DFT results

zinc-blende GaAs in F-43m, vacancy of As next to a vacancy of Ga, charge -1, spin 1/2, about Cs symmetry, nucleus: As with 4 Ga at 2.45 to 2.46 Å, 6.22 Å from the atom with the most spin
functional: DD-PBE0 on HSE06 geometries
remark: this charge is never the stable one
⁷⁵As NQCC: -3.80 MHz
site spin magnetisation (Voronoi-cell integration): 0.015 electrons